Simulation summary

Crystal; Space group; Method; Result
RuBaSi; P4/nmm; DFT-r2SCAN; "interband part of Im ε(ω) at a photon energy of 3 eV 4.9; interband part of Im ε(ω) at a photon energy of 5 eV 5.4"
Y8Ge5P; I-4; DFT-r2SCAN; "spectral reflectance R(λ) at 450 nm 39 %; spectral reflectance R(λ) at 550 nm 43 %; spectral reflectance R(λ) at 633 nm 45 %; spectral reflectance R(λ) at 650 nm 46 %"
K4Co3F12; C2/m; DFT-HSE06; "largest sphere-integrated Co moment magnitude 3.14 μB; largest sphere-integrated F moment magnitude 0.15 μB"
Ni₆La₃P₅; Pmmn; DFT-r2SCAN; E_f -1.00 eV atom⁻¹
OsCuLi₄O₆; C2; DFT-r2SCAN; calculated band gap Eg 0.47 eV
CaGeTe₂; R3̄m; DFT-HSE06; calculated band gap Eg 2.08 eV
In₂Cu; Fddd; DFT-r2SCAN; "spectral reflectance R(λ) at 450 nm 81 %; spectral reflectance R(λ) at 550 nm 82 %; spectral reflectance R(λ) at 633 nm 82 %; spectral reflectance R(λ) at 650 nm 82 %"
Sm4N2S3; C2/m; r2SCAN shifted to the HSE06 gap; "long-wavelength index of refraction 2.43; ion-clamped dielectric constant 5.92; index of refraction n for 589 nm light 2.59; birefringence in the long-wavelength limit 0.045; birefringence Δn at 589 nm 0.050; E_onset (direct absorption, α = 1/μm) 3.04 eV"